Computed values

GeSiC(110) (I41md), 5.9 Å film | rev-vdW-DF2 | near-Fermi-level density of states (DOS, window half-width ≈ 0.4 eV) 0.360 states/eV per atom
TaPt9Cu2 (P4/mmm), niobium on the tantalum site, 1 in 4 | GGA-PBEsol | near-Fermi-level density of states (DOS, window half-width ≈ 0.4 eV) 0.869 states/eV per atom
ScTe (P63/mmc), Sn substituting for Sc, 25% Sn | r²SCAN | near-Fermi-level density of states (DOS, window half-width ≈ 0.4 eV) 0.612 states/eV per atom
ordered CaPdAs0.5P0.5 (Cm) | SOGGA | near-Fermi-level density of states (DOS, window half-width ≈ 0.4 eV) 0.451 states/eV per atom